formula, symmetry, system, functional, remark, surface energy per unit area [J/m2], observed
GaAlAs2, Pmn21, "(100) surface, 8.0 Å film", DFT (r2SCAN), -, 0.78, -
wurtzite ZnS(11-20), -, 7.6-Å-thick slab, PET-MAD-S 1.6+D3(BJ) (machine-learned potential), -, 0.65, -
rhombohedral Al4C3, R-3m, "(11-20) surface, 5.0 Å film", DFT (PBEsol), -, 2.11, -
trigonal TiNbAlC(11-20), P-3m1, 6.1-Å-thick slab, PET-MAD-S 1.6 (machine-learned potential), -, 2.62, -
orthorhombic NbTiO4(100), Cmmm, 13.4-Å-thick slab, DFT (PBE), -, 0.54, -
tetragonal LiTiO2(001), I4_1/amd, 6.3-Å-thick slab, SevenNet-l3i5 (machine-learned potential), -, 0.90, -
ZrPtGe2, Pmn21, "(100) surface, 6.1 Å film", DFT (PBE), doubtful: it includes the strain energy of another functional's geometry, 1.06, -
C54 TiSi2(001), Fddd, 10.6-Å-thick slab, PET-OMat-S (machine-learned potential), -, 1.71, -
orthorhombic MgSc2V2Cd(100), Cmmm, 5.7-Å-thick slab, DFT (PBEsol), -, 1.37, -
tetragonal GeS2(110), I-42d, 11.8-Å-thick slab, PET-OMAD-S (machine-learned potential), -, 0.57, -
rhombohedral In2PSb(11-20), R3m, 6.6-Å-thick slab, DFT (PBEsol), -, 0.52, -
cubic Ni(001), Fm-3m, 13.9-Å-thick slab, PET-OMat-S (machine-learned potential), -, 2.44, Ni (Fm-3m): mean surface energy = 1.73 J/m²